First-principles data

dried amorphous SiO2 surface with strained, exposed Si and a free OH density of 1.4 nm⁻², surface Si atom (bonded to 4 O, and to C of the adsorbate; 1.0 Å below the adsorbate-free surface's top heavy atom) beside intact adsorbed AlMe3, surface concentration Γ = 0.69 nm⁻² | HSE06 ΔSCF on r2SCAN+rVV10 geometries (remark: its lab check passed, but had no case like this; one small patch, and a learned potential made the glass; the surface is metastable, as it has a lower form; partly dissociated, with a bond stretched by over 18%; at best metastable, as a reacted form is lower) | Si 2p3/2 XPS peak position on a binding-energy scale zeroed at the adsorbate-free surface's vacuum level and calibrated with one measured line: 108.98 eV | E_B(Si 2p3/2) − E_B(substrate Si 2p3/2): 0.13 eV
bare Si(100) in the p(2×2) buckled-dimer reconstruction, surface Si atom (bonded to 3 Si, and to O of the adsorbate; 0.7 Å below the adsorbate-free surface's top heavy atom) beside intact adsorbed SOCl2, surface concentration Γ = 0.85 nm⁻² | r2SCAN ΔSCF on r2SCAN+rVV10 geometries (remark: its lab check passed, but had no case like this; at best metastable, as a reacted form is lower; a bond of the surface opens) | Si 2p3/2 XPS peak position on a binding-energy scale zeroed at the adsorbate-free surface's vacuum level and calibrated with one measured line: 105.40 eV | E_B(Si 2p3/2) − E_B(substrate Si 2p3/2): 1.16 eV | Si 2p3/2 core-level shift excluding final-state screening, relative to the same line of the substrate: 1.01 eV | relaxation contribution to the Si 2p3/2 chemical shift with respect to the substrate peak: 0.15 eV